First-principles data

tetragonal double perovskite GaSr2SbO6, (100) face by G0W0@r2SCAN, with the vacuum from r2SCAN => G0W0 ionization potential 8.38 eV, E_vac − E_CBM (G_0W_0) 4.54 eV